DFT results

formula, symmetry, system, functional, remark, result
InCuSe₂, "P-4m2, #115", +3% biaxial strain in the (001) plane, DFT (PBEsol), -, "strain energy 7.860 meV per atom; average in-plane normal stress (+ tensile, − compressive) 1.759 GPa"
hexagonal GaS, -, -0.75% uniaxial strain along [0001], DFT-LDA, -, strain energy 0.208 meV per atom; uniaxial stress (tension positive) -0.232 GPa
SnCu₂BeTe₄, "I-4, #82", "-2.4% uniaxial strain along [100], other dimensions held", r2SCAN meta-GGA, -, strain energy 3.909 meV per atom; uniaxial stress (tension positive) -1.952 GPa
Pd₃ScMg₂, "P4/mmm, #123", +3% uniaxial strain along [110], r2SCAN meta-GGA, doubtful, strain energy 5.502 meV per atom
Pt₂Ti₂GeSi, "R3m, #160", "-3% biaxial strain in the (0001) plane, other dimensions held", r2SCAN meta-GGA, -, "strain energy 42.58 meV per atom; average in-plane normal stress (+ tensile, − compressive) -14.17 GPa"
LN-type SnZnO₃, -, +1% biaxial strain in the (11-20) plane, PET-OMAD-S+D3(BJ) (machine-learned potential), -, "strain energy 1.924 meV per atom; average in-plane normal stress (+ tensile, − compressive) 2.716 GPa"
open-framework Si (Si24), -, +0.5% biaxial strain in the (010) plane, SevenNet-0 (machine-learned potential), -, "strain energy 0.389 meV per atom; average in-plane normal stress (+ tensile, − compressive) 0.569 GPa"
Na4H2O2BrCl, Pm, "-3% uniaxial strain along [010], other dimensions held", DFT-LDA, -, strain energy 3.583 meV per atom; uniaxial stress (tension positive) -2.720 GPa
AlB₃P₄, "Cm, #8", +1.6% biaxial strain in the (010) plane, r2SCAN meta-GGA, -, "strain energy 7.394 meV per atom; average in-plane normal stress (+ tensile, − compressive) 5.390 GPa"
LuMo5, P4/mmm, -1% uniaxial strain along [100], PET-OMAD-S (machine-learned potential), -, strain energy 1.283 meV per atom; uniaxial stress (tension positive) -2.514 GPa
Co₂WTa₃, "Fmm2, #42", -0.75% biaxial strain in the (001) plane, EAM (force field), -, "strain energy 1.693 meV per atom; average in-plane normal stress (+ tensile, − compressive) -2.381 GPa"
BaSeBr, "Immm, #71", "-4.5% uniaxial strain along [010], other dimensions held", DFT-LDA, -, strain energy 9.564 meV per atom; uniaxial stress (tension positive) -1.960 GPa
Cd2Zn4S3Se3, P3m1, -0.5% biaxial strain in the (10-10) plane, PET-OMAD-S (machine-learned potential), -, "strain energy 0.386 meV per atom; average in-plane normal stress (+ tensile, − compressive) -0.544 GPa"
Ir₄P₄Te₃S, "R3, #146", -3% biaxial strain in the (0001) plane, DFT (PBEsol), -, "strain energy 31.89 meV per atom; average in-plane normal stress (+ tensile, − compressive) -10.19 GPa"
ZnBeTe₂, "P3m1, #156", -0.75% biaxial strain in the (0001) plane, r2SCAN meta-GGA, -, "strain energy 1.198 meV per atom; average in-plane normal stress (+ tensile, − compressive) -0.964 GPa"
orthorhombic tridymite (SiO2), C2221, -1% uniaxial strain along [001], DFT-LDA, -, strain energy 0.394 meV per atom; uniaxial stress (tension positive) -0.413 GPa
Pb₂CdS₃, "Immm, #71", -0.8% biaxial strain in the (001) plane, r2SCAN meta-GGA, -, "strain energy 1.086 meV per atom; average in-plane normal stress (+ tensile, − compressive) -0.902 GPa"
Zn₃SSeTe, "Cm, #8", +2.25% shear strain between [001] and [010], DFT (PBEsol), -, strain energy 1.409 meV per atom; shear stress 0.875 GPa
Lu₂OSeF₂, "R-3m, #166", -1% biaxial strain in the (11-20) plane, SevenNet-l3i5 (machine-learned potential), -, "strain energy 1.596 meV per atom; average in-plane normal stress (+ tensile, − compressive) -1.747 GPa"
Hg2Mg4SeTe5, P3m1, +0.8% uniaxial strain along [11-20], PET-OMat-S (machine-learned potential), -, strain energy 0.220 meV per atom; uniaxial stress (tension positive) 0.262 GPa
delafossite CoPdO₂, -, "+1.5% uniaxial strain along [0001], other dimensions held", DFT (PBEsol), -, strain energy 3.870 meV per atom; uniaxial stress (tension positive) 8.117 GPa
Mo₂SrBaO₈, "Pm, #6", -1.6% biaxial strain in the (100) plane, PET-OMAD-S (machine-learned potential), -, "strain energy 1.008 meV per atom; average in-plane normal stress (+ tensile, − compressive) -0.567 GPa"
Zn₅CdS₄Se₂, "P3m1, #156", +1.12% shear strain between [11-20] and [1-100], WC, -, strain energy 0.208 meV per atom; shear stress 0.272 GPa
VTl₂F₆, "Fm-3m, #225", "+1.6% uniaxial strain along [111], other dimensions held", MACE-MPA-0 (machine-learned potential), -, strain energy 0.523 meV per atom; uniaxial stress (tension positive) 0.494 GPa